B3PW91 gives barium hafnium oxide (Ba3Hf2O7) (I4/mmm) ((100) in-plane biaxial strain of +1.5%) a theoretical band gap of 5.41 eV.
optB86b-vdW gives magnesium cadmium zinc telluride (Mg2CdZn3Te6) (P3m1) a theoretical band gap of 1.09 eV.
rMS-RPBEl gives lanthanum platinum germanide (La2PtGe) (Amm2) a theoretical band gap of 0.00 eV.
HSEsol gives PrAuSn (P63mc) a theoretical band gap of 0.00 eV.
GFN1-xTB (tight binding) predicts that ordered Ge0.125Si0.875 (R3) has a theoretical band gap of 0.00 eV.
r²SCAN+SOC predicts that tantalum germanide (TaGe2) (Fddd) has a theoretical band gap of 0.00 eV. In the lab, TaGe2 (phase not stated) shows a band gap of 0 eV (metallic, no gap).
DFT-LDA predicts that calcium aluminum tin germanide (Ca2Al3SnGe4) (Cm) has a theoretical band gap of 0.00 eV.
r²SCAN+D4 gives Zn3Al2Se6 (R3) a theoretical band gap of 2.37 eV.